Formula & Space group & System & Method & Remark & Result \\
\hline
ordered In0.5Ga0.5S0.5Se0.5 & P63mc, no. 186 & two-dimensional structure, 4 layers & rVV10 & doubtful & E_vac − E_CBM 5.08 eV \\
BaHg & R-3m & - & TPSS & - & DOS within ~0.4 eV of EF 0.731 states/eV per atom \\
lanthanum tantalate & C2/m, no. 12 & - & SevenNet-0 (machine-learned potential) & - & heat of formation -3.20 eV/atom \\
PbCdSSe & R3m, no. 160 & neutral S(Se) center, 28-atom cell, from the pure elements & optB88-vdW & doubtful: it includes the strain energy of another functional's geometry & E_f -0.33 eV \\
Si2CO6 & C2, no. 5 & B(C) center, 25% B & LAK & - & cell spin magnetic moment 1 Bohr magnetons; largest on-site spin moment 0.218 Bohr magnetons \\
ordered PbS0.5Se0.5 & P3m1, no. 156 & neutral S(Se) center, 36-atom cell, from the pure elements & AM05 & doubtful: it includes the strain energy of another functional's geometry & E_f 0.01 eV \\
GeSb2S4 & - & two-dimensional structure & PBE0@PBE & - & calculated max. energy gap near EF 1.190 eV; calculated occupied-unoccupied gap 1.190 eV \\
MnAs & Pnma & (001) surface, 8.9 Å film & PBEsol & - & surface energy 1.65 J m-2 \\
WMo & Cmmm & - & PBE & - & cell length a 3.174 angstrom; unit cell dimension b 4.497 angstrom; lattice parameter c 13.42 angstrom; calculated density 14.55 g/cm3; ⟨dNN⟩ 2.739 angstrom; shortest interatomic distance 2.732 angstrom \\
beta-calcium metasilicate & P-1, no. 2 & B(Si) center (site 2 of 3), 1 in 6 & MACE-MPA-0 (machine-learned potential) & - & substitutional energy 3.29 eV \\
ordered Mg0.5Zn0.5H2O2 & P2/m, no. 10 & two-dimensional structure, 2 layers & r2SCAN+D3(BJ) & - & E_vac − E_CBM 0.83 eV \\
Al5P2As3 & R3m & neutral P vacancy (site 1 of 2), 40-atom cell, from the pure elements & r2SCAN & - & E_f 4.49 eV \\